| Crystal | Symmetry | Case | Theory | Remark | Static dielectric constant |
|---|---|---|---|---|---|
| ZnB2SiO6 | #148 | - | DFT-PBEsol | - | 10.3 |
| ordered Cs0.5K0.5Br | #166 | - | DFT-PBEsol | - | 5.7 |
| ordered Cs1.5Rb0.5AuP | #6 | - | DFT-PBEsol | doubtful | 15.2 |
| InBa2O3Br | #129 | biaxial ε∥ = +1%, (001) plane | r2SCAN+D3(BJ) | - | 21.5 |
| ZnCaK2F6 | #225 | - | DFT-PBEsol | - | 17.5 |
| ScNaO2 | #194 | - | DFT-r2SCAN | - | 14.7 |
| Al2PSbO8 | #65 | - | DFT-PBEsol | - | 11.9 |
| SnZr2Ba3O9 | #164 | - | DFT-PBEsol | doubtful: two programs disagree under PBEsol | 36.3 |
| Hf2Lu2O5Se2 | #139 | - | DFT-r2SCAN | - | 17.0 |
| delta-TaNO | - | biaxial ε∥ = +0.75%, (001) plane | DFT-r2SCAN | - | 35.0 |
| TiCdCu2S4 | #121 | - | DFT-r2SCAN | doubtful | 13.1 |
| ordered Li2Sn0.5Si0.5S3 | #8 | - | DFT-PBEsol | - | 7.5 |
| ThHfCl8 | #119 | biaxial ε∥ = +1%, (110) plane | DFT-r2SCAN | - | 15.4 |
| Zn3BeSeTe3 | #8 | - | DFT-PBEsol | doubtful | 10.5 |
| Mg4SbAs7 | P1 | - | DFT-r2SCAN | - | 9.8 |
| MgB2GeO6 | #148 | - | DFT-PBEsol | - | 8.8 |